Calculated properties

Q: What does r2SCAN+U give for Cd<sub>2</sub>NiO<sub>6</sub>Te (P2<sub>1</sub>/c, no. 14)?
A: The formation energy is -1.35 eV/atom.